Compound, Symmetry, Case, Theory, Remark, Result
4H-SiC, P63mc, "N on C's site next to P on C's site, 4H polytype, charge +1, spin 1/2, on the hexagonal site of C and the hexagonal site of C, about C1 symmetry, nucleus: P with 4 Si at 2.15 to 2.20 Å, part of the defect, 2.2 Å from the atom with the most spin", DD-PBE0 on HSE06 geometries, sensitive to the k-mesh, net spin on the atom (in its Voronoi cell) 0.015 electrons
diamond cubic Si, Fd-3m, "interstitial Os, charge -1, spin 1/2, about D2d symmetry, nucleus: Os with 10 Si at 2.46 to 2.71 Å, part of the defect and with the most spin", DD-PBE0 on HSE06 geometries, -, net spin on the atom (in its Voronoi cell) 0.367 electrons
wurtzite gallium mononitride, P63mc, "H-vacancy pair (H_i–Vac_Ga), charge -1, spin 1/2, about C1 symmetry, nucleus: Ga with 4 N at 1.92 to 1.95 Å, 1.94 Å from the atom with the most spin", PBEsol on HSE06 geometries, -, net spin on the atom (in its Voronoi cell) 0.001 electrons
bixbyite In2O3, Ia-3, "Co on In's site, charge 0, spin 2, on the In site with 6 O at a mean 2.18 Å, about S6 symmetry, nucleus: Co with 6 O at 2.06 to 2.08 Å, part of the defect and with the most spin", r2SCAN on HSE06 geometries, -, net spin on the atom (in its Voronoi cell) 3.104 electrons
alpha-quartz silicon(IV) oxide, -, "oxygen divacancy (Vac_O–Vac_O), charge +1, spin 1/2, about C1 symmetry, nucleus: Si with 2 O at 1.64 Å and 1 Si at 2.41 Å, with the most spin", HSE06, this charge is never the stable one, net spin on the atom (in its Voronoi cell) 0.651 electrons; net s spin on the atom (in its PAW sphere) 0.079 electrons; net p spin on the atom (in its PAW sphere) 0.176 electrons; net d spin on the atom (in its PAW sphere) 0.010 electrons
beta-trisilicon tetranitride, -, "N-site P, charge +1, spin 1/2, on the N site with 3 Si at a mean 1.73 Å, about C3h symmetry, nucleus: Si with 3 N at 1.70 to 1.71 Å and 1 P at 2.12 Å, 2.12 Å from the atom with the most spin, mean of 3 alike", PBEsol on HSE06 geometries, this charge is never the stable one, net spin on the atom (in its Voronoi cell) 0.013 electrons
Si2N2O (disilicon dinitride oxide), Cmc21, "O vacancy defect, charge -1, spin 1/2, about C1 symmetry, nucleus: Si with 3 N at 1.79 to 1.84 Å and 1 Si at 2.38 Å, with the most spin", HSE06, -, net spin on the atom (in its Voronoi cell) 0.277 electrons; net p spin on the atom (in its PAW sphere) 0.051 electrons; net d spin on the atom (in its PAW sphere) 0.029 electrons
HfSiO4 (hafnium(IV) silicate), I41/amd, "oxygen divacancy (Vac_O–Vac_O), charge +1, spin 1/2, about C2v symmetry, nucleus: Hf with 7 O at 2.03 to 2.25 Å, 3.67 Å from the atom with the most spin, mean of 2 alike", r2SCAN on HSE06 geometries, -, net spin on the atom (in its Voronoi cell) 0.102 electrons